According to SG4, Ca<sub>3</sub>SnF<sub>2</sub> (space group Cmcm) has a computed band-gap energy of 0.98 eV.
At the mBEEF level, PtNiF<sub>2</sub> (space group R-3m) shows a computed band-gap energy of 0.00 eV.
According to BLYP, Ta<sub>2</sub>W<sub>7</sub> (space group P-3m1) has a computed band-gap energy of 0.00 eV.
According to PBEsol+D3(BJ), GaAs5Se6Te3 (space group P3m1) (+3% biaxial strain in the (0001) plane) has a computed band-gap energy of 0.16 eV.
At the DFT (PBEsol) level, Fe<sub>2</sub>AlGe (space group Fmm2) (ferromagnetic order) shows a computed band-gap energy of 0.00 eV.
According to hybrid DFT (HSE06), In<sub>2</sub>B<sub>2</sub>As<sub>3</sub>Bi (space group Fmm2) has a computed band-gap energy of 0.00 eV.
According to rev-vdW-DF2, H<sub>4</sub>GeNCl<sub>3</sub> (space group R3) (remark: doubtful: it relaxed to a cell whose proportions differ from the given one's by over 8%) has a computed band-gap energy of 1.96 eV.
According to evGW0@r²SCAN, Zn<sub>2</sub>CdSnO<sub>4</sub> (space group Imm2) has a computed band-gap energy of 1.84 eV.